Simulation summary

interstitial Cl in non-crystalline In-Zn oxide of metal ratio In:Zn = 1:3 (site average) was studied in r²SCAN (remark: a learned potential made the glass; not checked against measurements; a lower hop is often missed; one hop doesn't show how mobile it is), where its minimum Cl jump barrier, charge state -1 equals 1.29 eV.

H interstitial defect in amorphous InGaZnO4 (mean for 8 sites with 1 indium and 1 gallium next to the hydroxyl oxygen) was studied in HSE06 (remark: a learned potential made the glass; not checked against measurements), where its minimum single-hop proton migration barrier to another O, q = +1 equals 0.61 eV.